Computed values

Mg substituting for Al at the Σ5 (310)[001] symmetric tilt grain boundary in θ-CuAl2, one solute atom per 0.91 nm² by PBEsol (remark: not checked against measurements) → lowest segregation energy, referenced to a substitutional site in bulk CuAl$_{2}$ (negative values favour segregation) -0.38 eV